Computed values

* Co4Pt5Zn [P4/mmm, no. 123]: DFT (LDA) DOS near EF (about ±0.2 eV) 1.018 states/eV per atom, DOS spin polarization near EF -54.12 %, Hill-averaged shear modulus GH 119.3 GPa, Young's modulus (Voigt–Reuss–Hill average) 310.9 GPa, elastic constant C11 490.7 GPa, elastic constant C12 125.0 GPa
* Ni2RhAl3 [P3m1, no. 156]: DFT-r2SCAN DOS near EF (about ±0.2 eV) 0.535 states/eV per atom, Hill-averaged shear modulus GH 73.27 GPa, Young's modulus (Voigt–Reuss–Hill average) 190.4 GPa, elastic constant C11 253.9 GPa, elastic constant C12 118.8 GPa, elastic constant C13 82.40 GPa